ordered In0.8Ga0.2As0.6Sb0.4 [Cm, monoclinic], (010) surface plane, 8.7 Å film by N12-SX → electron affinity 3.43 eV
YScSb2, (001)-oriented film, about 8 Å thick ({110} on the underlying cubic axes), with P for the outermost Sb by PBEsol → electron affinity 3.50 eV
NiRhF6 [R-3, rhombohedral] by PBEsol → D(E) averaged from about 0.2 eV below to about 0.2 eV above E_F 0.768 states/eV per atom, spin polarisation of the electronic states near the Fermi level -59.42 %, max. atomic spin moment m_s 1.744 μB
TiS [P63/mmc], Co substituting for Ti, 1 in 18 by r²SCAN+rVV10 (remark: doubtful: the cells may be in different spin or electronic states, so their differences needn't come from the stated change) → energy of substitution 2.27 eV